Calculated properties

GeSbSe2F (C2/m, no. 12)
functional: HSE06+D3
calculated smallest direct gap: 1.29 eV
calculated SOC-corrected band gap: 1.23 eV
density: 5.71 g cm⁻³
energy relative to competing phases: 91 meV atom⁻¹